cubic SnC (001) surface (Fm-3m, No. 225), 11.9 Å film
functional: PET-OMat-S (machine-learned potential)
surface energy γ: 0.67 J/m2

orthorhombic InAl2P2As (100) surface (Imm2, No. 44), 4.0 Å film
functional: PBE
remark: doubtful: it includes the strain energy of another functional's geometry
surface energy γ: 0.59 J/m2